DFT results

Within r2SCAN+rVV10, the rock salt-structured SrO(001)/Cd(0001) interface (remark: this method failed a lab check: a work of adhesion's change between two substrates) is found to have a work of separation of 0.72 J/m², a work of adhesion (at most twice the metal's surface energy) of 0.72 J/m² and a contact angle of 55 degrees.